r2SCAN+SOC run on trigonal YScPd (#157), Zn-on-Sc substitution (Zn_{Sc}), substitution level 1/9 finished: density of states within about 0.4 eV of the Fermi energy = 0.937 states/eV per atom